DFT results

We ran HSE06 ΔSCF on r2SCAN geometries on amorphous In-Ga-Zn-O (In:Ga:Zn = 2:3:1) (quenched sample no. 6, free of defects) (remark: such values missed their lab check; a learned potential made the glass) and found that its shift in mean XPS binding energy difference (O 1s − In 3d), referenced to crystalline In2O3 is 0.22 eV, its average O 1s − Ga 2p core-level binding energy difference minus that of crystalline β-Ga2O3 is -0.28 eV and its shift in mean XPS binding energy difference (O 1s − Zn 2p), referenced to crystalline ZnO is -0.33 eV.